Calculated properties

When InPF6 (R-3m) is calculated with r²SCAN, the 2p-projected electron count per F site in the occupied bands is 5.5 and the mean energy of the filled fluorine 2p states measured from the valence band edge is -4.36 eV.

When monoclinic YMo$_2$SbO$_9$ (C2/c) is calculated with r²SCAN, the 5p-projected electron count per Sb site in the occupied bands is 1.5, the mean energy of the filled antimony 5p states measured from the valence band edge is -3.11 eV, the 2p-projected electron count per O site in the occupied bands is 4.8 and the mean energy of the filled oxygen 2p states measured from the valence band edge is -2.61 eV.

When Yb$_2$MnS$_4$ thiospinel is calculated with r²SCAN, the 5d-projected electron count per Yb site in the occupied bands is 1.9, the 4f-projected electron count per Yb site in the occupied bands is 13.3, the barycentre of the filled part of the Yb 4f band referenced to the Fermi energy is -1.55 eV, the 3d-projected electron count per Mn site in the occupied bands is 5.3, the barycentre of the filled part of the Mn 3d band referenced to the Fermi energy is -2.51 eV and the 3p-projected electron count per S site in the occupied bands is 4.8.

When hexagonal Y$_3$Mg$_3$IrCuAu (P$\bar{6}$) is calculated with r²SCAN, the 4d-projected electron count per Y site in the occupied bands is 2.3, the barycentre of the filled part of the Y 4d band referenced to the Fermi energy is -2.10 eV, the 5d-projected electron count per Ir site in the occupied bands is 8.3, the barycentre of the filled part of the Ir 5d band referenced to the Fermi energy is -2.58 eV, the 3d-projected electron count per Cu site in the occupied bands is 9.8 and the barycentre of the filled part of the Cu 3d band referenced to the Fermi energy is -3.21 eV.

When CaAgAu4In2 (R-3m) is calculated with r²SCAN, the 4d-projected electron count per Ag site in the occupied bands is 9.9, the barycentre of the filled part of the Ag 4d band referenced to the Fermi energy is -4.67 eV, the 5d-projected electron count per Au site in the occupied bands is 9.7, the barycentre of the filled part of the Au 5d band referenced to the Fermi energy is -4.59 eV, the 5s-projected electron count per In site in the occupied bands is 1.5 and the barycentre of the filled part of the In 5s band referenced to the Fermi energy is -5.70 eV.

When hexagonal Zr$_6$CoGe$_2$ (P$\bar{6}$2m) is calculated with r²SCAN, the 4d-projected electron count per Zr site in the occupied bands is 3.1, the barycentre of the filled part of the Zr 4d band referenced to the Fermi energy is -1.59 eV, the 3d-projected electron count per Co site in the occupied bands is 7.8, the barycentre of the filled part of the Co 3d band referenced to the Fermi energy is -2.00 eV, the 4s-projected electron count per Ge site in the occupied bands is 1.4 and the barycentre of the filled part of the Ge 4s band referenced to the Fermi energy is -8.71 eV.

We ran r²SCAN on ZrNi2In5 (I4/mmm) and found that its 4d-projected electron count per Zr site in the occupied bands is 3.3, its barycentre of the filled part of the Zr 4d band referenced to the Fermi energy is -1.92 eV, its 3d-projected electron count per Ni site in the occupied bands is 9.0, its barycentre of the filled part of the Ni 3d band referenced to the Fermi energy is -1.72 eV, its 5s-projected electron count per In site in the occupied bands is 1.1 and its barycentre of the filled part of the In 5s band referenced to the Fermi energy is -6.17 eV.

When trigonal Ba$_6$Y$_2$PtRu$_3$O$_{18}$ (P3m1) is calculated with r²SCAN, the 4d-projected electron count per Ru site in the occupied bands is 5.6, the mean energy of the filled ruthenium 4d states measured from the valence band edge is -4.55 eV, the 2p-projected electron count per O site in the occupied bands is 5.0 and the mean energy of the filled oxygen 2p states measured from the valence band edge is -3.39 eV.